When Sc2AlN3 [C2/m] is calculated with PET-OMAD-S (machine-learned potential), the softest optical mode frequency at q = 0 (negative if unstable) is 162.8 cm⁻¹, the average lattice thermal conductivity at 300 K is 9.822 W/mK and the isotropic average of the lattice thermal conductivity tensor at 300 K in the absence of isotopic disorder is 9.823 W/mK.

When HfTi5C3 [P31m] is calculated with HSE06, the theoretical band-gap energy is 0.00 eV.

When Al<sub>2</sub>CO [I-42d] (+2% strain applied along the [100] axis) is calculated with PET-OMAD-S (machine-learned potential), the V/N is 11.2 Å^3/atom.

We ran BLYP on RbMgBi [P4/nmm] and found that its heat of formation is -0.61 eV per atom.

When ZrSe<sub>2</sub> (zirconium selenide) [R-3m] is calculated with rVV10 (remark: without LO-TO splitting), the top zone-centre optical mode is 246 cm⁻¹.

We ran r2SCAN+SOC on La<sub>2</sub>GaSi<sub>3</sub> (lanthanum gallium silicide) [Pmm2] (at the lattice parameters of Sr<sub>2</sub>GaSi<sub>3</sub>) and found that its D(E) averaged from about 0.2 eV below to about 0.2 eV above E<sub>F</sub> is 0.550 states/eV per atom.

We ran PET-OMat-S (machine-learned potential) on Mo2Si3C5 [R3m] (-1% biaxial strain in the (0001) plane) and found that its V/N is 11.2 Å^3/atom.

We ran LDA on Cs<sub>3</sub>TaSeTe<sub>3</sub> [R3m] and found that its V/N is 41.8 Å^3/atom.

We ran r²SCAN on Ta<sub>2</sub>ZrN<sub>3</sub> (tantalum zirconium nitride) [P6<sub>3</sub>/mmc] and found that its V/N is 11.3 Å^3/atom.

We ran r²SCAN on intermetallic Lu<sub>10</sub>CuAu [I4/mmm] (-1.2% strain applied along the [001] axis) and found that its V/N is 26.4 Å^3/atom.

When PTeS<sub>2</sub> [P1] is calculated with HSE06+D3(BJ) (remark: doubtful), the average electron effective mass is 0.30 m₀.

We ran SevenNet-0+D3(BJ) (machine-learned potential) on Pb3SrNb2O9 [P-3m1] (on the lattice of Ba3SrNb2O9) (remark: without LO-TO splitting) and found that its top zone-centre optical mode is 819 cm⁻¹.

We ran r²SCAN on YSbO<sub>4</sub> [P2<sub>1</sub>/c] and found that its directional harmonic mean hole mass ⟨1/m<sub>h</sub>*⟩⁻¹ is 2.564 m₀.

We ran MACE-MPA-0 (machine-learned potential) on LiCdInSe<sub>3</sub> (lithium cadmium indium selenide) [Cm] (+2.4% (001) biaxial strain, out-of-plane dimension fixed) and found that its strain energy is 7.007 meV per atom and its average in-plane stress (σ<sub>xx</sub> + σ<sub>yy</sub>)/2 (tensile > 0) is 1.575 GPa.

We ran MACE-MPA-0 (machine-learned potential) on CsRbK<sub>2</sub>Cd<sub>4</sub>As<sub>4</sub> [C2/m] (+2.4% uniaxial deformation along [001], cell otherwise fixed) and found that its strain energy is 3.961 meV per atom and its stress along the uniaxial loading direction (positive for tension) is 1.559 GPa.

When CsK<sub>2</sub>Ag<sub>3</sub>Sb<sub>2</sub> (cesium potassium silver antimonide) [R-3m] is calculated with r2SCAN-L, the average electron effective mass is 0.29 m₀.